Calculated properties

Within r²SCAN+rVV10, Mn2SeS (I-42d, no. 122) is found to have a density of 4.05 g cm⁻³, an energy relative to competing phases of 14 meV per atom and an atomization energy per atom of 4.18 eV/atom.
Mn5O6 (C2/m, no. 12) was studied in r²SCAN+U, where its density equals 4.91 g cm⁻³.
Within r²SCAN+rVV10, MnSb2Se4 (P-3m1, no. 164) is found to have a density of 5.46 g cm⁻³, an energy relative to competing phases of 42 meV per atom and an atomization energy per atom of 3.27 eV/atom.
Within HSE06, Nd3GaO6 (Cmc21, no. 36) is found to have a density of 6.67 g cm⁻³.
Within r2SCAN, Cs2CrO4 (C2/m) is found to have a density of 4.20 g cm⁻³, an energy relative to competing phases of 27 meV per atom and an atomization energy per atom of 4.46 eV/atom. Experimentally, Cs2CrO4 (Pnma) has a density of 4.24 g/cm³.
CuFeF5 (C2/m) was studied in r²SCAN+U, where its density equals 3.96 g cm⁻³.
tetragonal strontium molybdate was studied in r2SCAN, where its density equals 4.69 g cm⁻³, its energy relative to competing phases equals -256 meV per atom and its atomization energy per atom equals 5.90 eV/atom. As measured, it has a density of 4.662 g/cm³ (298 K).
Pb4SeBr6 (Imm2, no. 44) was studied in r2SCAN, where its density equals 6.60 g cm⁻³, its energy relative to competing phases equals 24 meV per atom and its atomization energy per atom equals 2.95 eV/atom. Measurements on it find a density of 6.886 g/cm³ (orthorhombic, X-ray density).
CuMnF5 (C2/c, no. 15) was studied in r²SCAN+U+rVV10, where its density equals 4.08 g cm⁻³ and its energy relative to competing phases equals 72 meV per atom.
Ce2Ag8Al9 (R-3m) was studied in PBE, where its density equals 6.56 g cm⁻³, its energy relative to competing phases equals -20 meV per atom, its atomization energy per atom equals 3.40 eV/atom and its electronic density of states at the Fermi level N(EF) equals 0.89 per eV per atom.
Within r²SCAN+rVV10, Cu5Ti2I13 (P1, no. 1) is found to have a density of 5.54 g cm⁻³, an energy relative to competing phases of 32 meV per atom and an atomization energy per atom of 2.96 eV/atom.
Within r2SCAN, Ca2Au4CdSn (Amm2, no. 38) is found to have a density of 10.19 g cm⁻³, an atomization energy per atom of 3.38 eV/atom and an electronic density of states at the Fermi level N(EF) of 0.427 per eV per atom.
Within r²SCAN+rVV10, antimony (Cmce, no. 64) is found to have a density of 6.49 g cm⁻³, an energy relative to competing phases of 36 meV per atom, an atomization energy per atom of 2.76 eV/atom and an electronic density of states at the Fermi level N(EF) of 0.12 per eV per atom. Experimentally, Sb (R-3m) has a cohesive energy of 63 kcal/mol (sublimation enthalpy at 298 K). Experimentally, Sb (hexagonal, R-3m) has a density of 6.69 g/cm³ (293 K).
KNi4Se2 (Cmmm) was studied in r²SCAN+rVV10, where its density equals 6.17 g cm⁻³, its energy relative to competing phases equals 58 meV per atom, its atomization energy per atom equals 4.12 eV/atom and its electronic density of states at the Fermi level N(EF) equals 0.56 per eV per atom.
SrNi5 (P6/mmm) was studied in r2SCAN, where its density equals 7.46 g cm⁻³, its energy relative to competing phases equals 42 meV per atom, its atomization energy per atom equals 4.16 eV/atom and its electronic density of states at the Fermi level N(EF) equals 0.90 per eV per atom.
Within r2SCAN, Sr2AsCl (Pnma, no. 62) is found to have a density of 3.91 g cm⁻³ and an atomization energy per atom of 3.92 eV/atom.